{"compound": "tetragonal In2MgSr3", "space_group": "#123", "method": "r2SCAN meta-GGA", "density of states within about 0.2 eV of the Fermi level [states/eV per atom]": 0.605, "Drude plasma energy (mean over directions) [eV]": 4.602, "Drude plasma energy (in the basal plane) [eV]": 4.746, "Drude plasma energy (along c) [eV]": 4.299, "resistivity times mean free path, ρλ (mean over directions) [10⁻¹⁶ Ω m²]": 16.38, "resistivity times mean free path, ρλ (in the basal plane) [10⁻¹⁶ Ω m²]": 15.86}
{"compound": "RuNi2Ge3", "space_group": "P4/mmm", "method": "HSE06 hybrid DFT", "density of states within about 0.2 eV of the Fermi level [states/eV per atom]": 0.209}
{"compound": "tetragonal Au2Nb", "space_group": "#139", "method": "MS2", "density of states within about 0.2 eV of the Fermi level [states/eV per atom]": 0.667, "mean Fermi velocity [10⁵ m/s]": 3.704}
{"compound": "NbTiSi", "space_group": "I4/mmm", "method": "WC", "density of states within about 0.2 eV of the Fermi level [states/eV per atom]": 0.686}
{"compound": "Ga2Al2N3P", "space_group": "P3m1", "method": "r2SCAN meta-GGA", "density of states within about 0.2 eV of the Fermi level [states/eV per atom]": 0.040}
{"compound": "ReB", "space_group": "Pnma", "method": "TM", "density of states within about 0.2 eV of the Fermi level [states/eV per atom]": 0.512}
{"compound": "Ta2AlC", "space_group": "R-3m", "method": "HSE06 hybrid DFT", "density of states within about 0.2 eV of the Fermi level [states/eV per atom]": 0.566, "mean Fermi velocity [10⁵ m/s]": 4.852}
{"compound": "cubic Co2MnGe", "space_group": "#225", "method": "WC", "density of states within about 0.2 eV of the Fermi level [states/eV per atom]": 0.326, "mean Fermi velocity [10⁵ m/s]": 4.974, "spin polarisation near the Fermi level [%]": 98.13, "largest spin moment on one atom [μB]": 2.921, "experiment": "ordered moment 3.61 μB (for Mn, spin moment, neutron scattering)"}
{"compound": "tetragonal CuAuIn4", "space_group": "#97", "method": "DFT-LDA", "density of states within about 0.2 eV of the Fermi level [states/eV per atom]": 0.393}
{"compound": "tetragonal Y2La3Mg", "space_group": "#123", "method": "vdW-DF-cx", "density of states within about 0.2 eV of the Fermi level [states/eV per atom]": 1.425}
{"compound": "cubic TiPH", "space_group": "#216", "method": "WC", "density of states within about 0.2 eV of the Fermi level [states/eV per atom]": 0.659, "mean Fermi velocity [10⁵ m/s]": 2.485}
{"compound": "trigonal Pb3SnCGe3", "space_group": "#156", "method": "HSE06 hybrid DFT", "density of states within about 0.2 eV of the Fermi level [states/eV per atom]": 0.121}
{"compound": "hexagonal CuLuSi", "space_group": "#194", "method": "HSE12s+SOC", "density of states within about 0.2 eV of the Fermi level [states/eV per atom]": 0.208}
{"compound": "orthorhombic MnZr2Ta", "space_group": "#71", "method": "r2SCAN meta-GGA", "density of states within about 0.2 eV of the Fermi level [states/eV per atom]": 0.889, "mean Fermi velocity [10⁵ m/s]": 3.534}
{"compound": "tetragonal iridium monoboride", "space_group": "#129", "method": "r2SCAN meta-GGA", "density of states within about 0.2 eV of the Fermi level [states/eV per atom]": 0.297, "mean Fermi velocity [10⁵ m/s]": 5.659, "Drude plasma energy (mean over directions) [eV]": 5.212, "Drude plasma energy (in the basal plane) [eV]": 5.908, "Drude plasma energy (along c) [eV]": 3.419, "resistivity times mean free path, ρλ (mean over directions) [10⁻¹⁶ Ω m²]": 11.65}
{"compound": "quaternary Heusler MnCoNiSn", "space_group": "F-43m", "system": "-1% biaxial strain in the (001) plane", "method": "HSE06 hybrid DFT", "density of states within about 0.2 eV of the Fermi level [states/eV per atom]": 0.160, "spin polarisation near the Fermi level [%]": 53.21, "largest spin moment on one atom [μB]": 4.111, "energy relative to the unstrained cell [meV/atom]": 1.277, "mean in-plane stress, positive in tension [GPa]": -1.709}
{"compound": "tetragonal Ni2PdHfGe2", "space_group": "#99", "method": "vdW-DF2", "density of states within about 0.2 eV of the Fermi level [states/eV per atom]": 1.000}
{"compound": "rhombohedral Sn2AuSb", "space_group": "#166", "method": "GGA-PBEsol", "density of states within about 0.2 eV of the Fermi level [states/eV per atom]": 0.441, "mean Fermi velocity [10⁵ m/s]": 9.626, "shear modulus (Hill average) [GPa]": 22.17, "Young's modulus (Hill average) [GPa]": 60.22, "elastic constant C11 [GPa]": 100.0, "elastic constant C12 [GPa]": 49.31}
{"compound": "orthorhombic NbTaGe", "space_group": "#69", "system": "-1% uniaxial strain along [001]", "method": "r2SCAN meta-GGA", "density of states within about 0.2 eV of the Fermi level [states/eV per atom]": 0.590, "energy relative to the unstrained cell [meV/atom]": 1.379, "uniaxial stress, positive in tension [GPa]": -2.707}
{"compound": "cubic Au3LaB", "space_group": "#221", "method": "GGA-PBEsol", "density of states within about 0.2 eV of the Fermi level [states/eV per atom]": 0.441, "shear modulus (Hill average) [GPa]": 20.07, "Young's modulus (Hill average) [GPa]": 57.22, "elastic constant C11 [GPa]": 187.7, "elastic constant C12 [GPa]": 97.35, "elastic constant C44 [GPa]": 10.84}
{"compound": "tetragonal CuRh2MgB", "space_group": "#123", "system": "on the lattice of MgRh2PtB", "method": "SCAN", "density of states within about 0.2 eV of the Fermi level [states/eV per atom]": 0.176}
{"compound": "tetragonal AlGa3Ca", "space_group": "#107", "method": "HISS", "density of states within about 0.2 eV of the Fermi level [states/eV per atom]": 0.159}
{"compound": "hexagonal SnPtLa", "space_group": "#187", "system": "-3.6% biaxial strain in the (11-20) plane", "method": "HSEsol", "density of states within about 0.2 eV of the Fermi level [states/eV per atom]": 0.289, "mean Fermi velocity [10⁵ m/s]": 6.440, "mean in-plane stress, positive in tension [GPa]": -5.082}
{"compound": "tetragonal Zn3AuPd2", "space_group": "#123", "system": "+1.5% biaxial strain in the (001) plane", "method": "GGA-PBEsol", "density of states within about 0.2 eV of the Fermi level [states/eV per atom]": 0.310, "energy relative to the unstrained cell [meV/atom]": 1.360, "mean in-plane stress, positive in tension [GPa]": 1.044}